Q: What does optB88-vdW give for a neutral S vacancy in Zr5S2Se8 in C2/m (30-atom cell, from the pure elements) (remark: doubtful: it includes the strain energy of another functional's geometry)?
A: The formation energy is 3.67 eV.

Q: What does HSE06 hybrid DFT give for the neutral Lu vacancy in RbLuO2 in P6_3/mmc (32-atom cell, μi = μi(pure element)) (remark: doubtful: it includes the strain energy of another functional's geometry)?
A: The formation energy is 13.55 eV.